First-principles data

Q: What does HSE06 hybrid DFT give for BaAs2P [C2/m]?
A: The formation energy per atom is -0.75 eV/atom.

Task: estimate the r2SCAN meta-GGA result for KTlTe2 [I4/mcm].
Answer: formation energy per atom -0.67 eV/atom

Task: estimate the DFT-LDA result for Ti2Mo [I4/mmm] (remark: doubtful: it includes the strain energy of another functional's geometry).
Answer: formation energy per atom -0.05 eV/atom

Task: estimate the DFT-LDA result for BaCa3W2O6F8 [P1] (remark: doubtful: it includes the strain energy of another functional's geometry).
Answer: formation energy per atom -3.63 eV/atom

Task: estimate the HSE06 hybrid DFT result for CaIr2GaSi [P4/nmm] (remark: doubtful: it includes the strain energy of another functional's geometry).
Answer: formation energy per atom -0.91 eV/atom

Q: What does DFT (PBEsol) give for Cd3ZnS2Se2 [Amm2]?
A: The formation energy per atom is -0.48 eV/atom.

Task: estimate the r2SCAN+D3(BJ)-ATM result for In2SnS [I-42d].
Answer: formation energy per atom -0.32 eV/atom

Q: What does SevenNet-0 (machine-learned potential) give for Cd2Pb2PAs3 [C2]?
A: The formation energy per atom is 0.06 eV/atom.

Task: estimate the DFT (PBEsol) result for SrRuSi3 [I4mm].
Answer: formation energy per atom -0.50 eV/atom

Task: estimate the DFT (PBEsol) result for Sc5Bi4Te [I4/m].
Answer: formation energy per atom -0.84 eV/atom

Task: estimate the DFT (PBEsol) result for Hf2Zr4GaSb2 [Amm2].
Answer: formation energy per atom -0.67 eV/atom

Q: What does optB88-vdW give for Ca3Ni7SiGe [R3m] (remark: doubtful: it includes the strain energy of another functional's geometry)?
A: The formation energy per atom is -0.40 eV/atom.

Q: What does rev-vdW-DF2 give for Zr2Co2Sn [Cmmm] (remark: doubtful: it includes the strain energy of another functional's geometry)?
A: The formation energy per atom is -0.47 eV/atom.

Task: estimate the DFT (PBEsol) result for Pt2CuGa [I4/mmm].
Answer: formation energy per atom -0.49 eV/atom

Q: What does rev-vdW-DF2 give for a sheet of InGaS2 [Cm] (1 layer)?
A: The formation energy per atom is -0.51 eV/atom.

Q: What does r2SCAN+D3(BJ) give for Te5S [P1]?
A: The formation energy per atom is 0.01 eV/atom.